Task: estimate the r2SCAN+rVV10 result for TlReO4 in I41/a.
Answer: K_0 31 GPa
In the lab, TlReO4 (phase not stated) shows a bulk modulus of 26 GPa.